DFT results

When Rb₂MoBr₅Cl (Fmm2) is calculated with r2SCAN+U+rVV10, the average partial charge on rubidium by Bader partitioning is 0.87 e, the average partial charge on molybdenum by Bader partitioning is 1.78 e, the average partial charge on bromine by Bader partitioning is -0.58 e and the average partial charge on chlorine by Bader partitioning is -0.61 e.
We ran r2SCAN+rVV10 on Cs₂NaGdI₆ (Fm3̄m) and found that its average partial charge on cesium by Bader partitioning is 0.87 e, its average partial charge on sodium by Bader partitioning is 0.86 e, its average partial charge on gadolinium by Bader partitioning is 1.87 e and its average partial charge on iodine by Bader partitioning is -0.74 e.
When Ca₈Mg₂Pt (C2/m) is calculated with r2SCAN, the average partial charge on calcium by Bader partitioning is 1.11 e, the average partial charge on magnesium by Bader partitioning is -2.68 e and the average partial charge on platinum by Bader partitioning is -3.53 e.
We ran r2SCAN+rVV10 on Sb₄Te₂S (R3̄m) and found that its average partial charge on antimony by Bader partitioning is 0.41 e, its average partial charge on tellurium by Bader partitioning is -0.37 e and its average partial charge on sulfur by Bader partitioning is -0.90 e.
When Ba₃Bi₂TeO₉ (P3̄c1) is calculated with r2SCAN, the average partial charge on barium by Bader partitioning is 1.60 e, the average partial charge on bismuth by Bader partitioning is 1.94 e, the average partial charge on tellurium by Bader partitioning is 3.35 e and the average partial charge on oxygen by Bader partitioning is -1.34 e.
When C10H12CdO8 (C2/c) is calculated with r2SCAN+rVV10, the average partial charge on cadmium by Bader partitioning is 1.40 e, the average partial charge on hydrogen by Bader partitioning is 0.27 e, the average partial charge on carbon by Bader partitioning is 0.52 e and the average partial charge on oxygen by Bader partitioning is -1.24 e.
When Sr₆TeS₄ (Cmcm) is calculated with r2SCAN+rVV10, the average partial charge on strontium by Bader partitioning is 1.40 e, the average partial charge on tellurium by Bader partitioning is -1.61 e and the average partial charge on sulfur by Bader partitioning is -1.60 e.
We ran r2SCAN+rVV10 on C₇H₁₇CoF₃N₅O₆S (P2₁) and found that its average partial charge on fluorine by Bader partitioning is -0.68 e.
We ran r2SCAN on Sr3Ag2 (R-3) and found that its average partial charge on strontium by Bader partitioning is 1.12 e and its average partial charge on silver by Bader partitioning is -1.68 e.
When TiNbFe₄ (F4̄3m) is calculated with r2SCAN, the average partial charge on titanium by Bader partitioning is 1.33 e, the average partial charge on niobium by Bader partitioning is 0.82 e and the average partial charge on iron by Bader partitioning is -0.54 e.
We ran r2SCAN on AuIrS₂ (P6₃/mmc) and found that its average partial charge on gold by Bader partitioning is 0.15 e, its average partial charge on iridium by Bader partitioning is 0.62 e and its average partial charge on sulfur by Bader partitioning is -0.39 e.
When CrPt2Sn4 (R-3m) is calculated with r2SCAN, the average partial charge on chromium by Bader partitioning is 0.70 e, the average partial charge on platinum by Bader partitioning is -1.35 e and the average partial charge on tin by Bader partitioning is 0.50 e.